| Compound | Space group | Theory | Nearest neighbours (Cm–F) [Å] | Nearest neighbours (Rb–F) [Å] | Nearest neighbours (Cs–F) [Å] |
|---|---|---|---|---|---|
| Cs₂RbCmF₆ | Fm-3m | r2SCAN | 2.26 | 2.66 | 3.48 |